1. Li2Tl2STe2Se [C2]: r2SCAN+D4 (remark: doubtful: it includes the strain energy of another functional's geometry) mixing energy relative to Li2Tl2STe3 and Li2Tl2SSe3 in the C2 structure 5.198 meV/atom